DFT results

| crystal | space group | system | functional | remark | result |
|---|---|---|---|---|---|
| wurtzite aluminum nitride | - | missing N atom paired with a C atom occupying a N lattice site, charge +2, atom: Al with 2 N at 1.83 Å and 1 C at 1.85 Å, 1.8 Å from the defect | DFT (r2SCAN) | - | Bader charge of Al (ground state) 2.23 e; change in the Bader charge of Al (from the perfect crystal) -0.17 e |
| a-Al2O3 (7.2 F/nm²) | - | surface Al atom (bonded to F and 3 O, and to F of the adsorbate; 3.5 Å below the adsorbate-free surface's top heavy atom) beside reacted MoF6 (turned into F6MoO (with O from the slab, on Al)), coverage 0.90 per nm² | r2SCAN on r2SCAN+rVV10 geometries | one small patch, and a learned potential made the glass; the surface is metastable, as it has a lower form; other products may be lower | Bader charge of Al (ground state) 2.52 e; Bader charge of Al (with the core hole, counting its charge) 3.03 e |
| clean RuAl(110) | - | surface Al atom (bonded to 6 Ru and 2 Al, and to F of the adsorbate; 0.2 Å above the adsorbate-free surface's top heavy atom; one of 2 alike) beside intact adsorbed TiF4, coverage 1.00 per nm² | r2SCAN on r2SCAN+rVV10 geometries | - | Bader charge of Al (ground state) 1.97 e; Bader charge of Al (with the core hole, counting its charge) 0.74 e |
| bare Al(111) surface | - | surface Al atom (bonded to 9 Al, and to S of the adsorbate; 0.2 Å above the adsorbate-free surface's top heavy atom) beside intact adsorbed EtSH, coverage 0.91 per nm² | r2SCAN on r2SCAN+rVV10 geometries | - | Bader charge of Al (ground state) 0.38 e; Bader charge of Al (with the core hole, counting its charge) -0.91 e |
| amorphous SiO2 with a surface OH density of 4.1 nm⁻² | - | Al atom (in C6H20AlN3; bonded to 3 N, and to O of the surface) of reacted Al(NMe2)3 (turned into C6H20AlN3 (with H2 from the slab, on O)), coverage 0.69 per nm² | r2SCAN on r2SCAN+rVV10 geometries | one small patch, and a learned potential made the glass; the surface is metastable, as it has a lower form; other products may be lower | Bader charge of Al (ground state) 2.43 e; Bader charge of Al (with the core hole, counting its charge) 2.80 e; adsorbate's gain of Bader electrons with the core hole (which overstates the charge transfer) 0.16 |
| cobalt disilicide | Fm-3m, #225 | Al atom occupying a Co lattice site | DFT (r2SCAN) | - | Bader charge of Al 1.87 e; magnetic moment of Al 0.0 μB; relaxation volume 10.4 Å³; shortest Al-Si distance 2.48 Å |
| interstitial Al in amorphous GeO2 | - | charge +3, mean over cells' lowest sites | DFT (r2SCAN) | a learned potential made the glass | Bader charge of Al 2.59 e; net spin moment 0 μB |